Simulation summary

[rVV10] V2CrS6 (P-31m, #162) (remark: doubtful: the cell and its end members may not have kept one structure): energy of mixing from VS2 and CrS2 in the P-3m1 structure = -2.734 meV/atom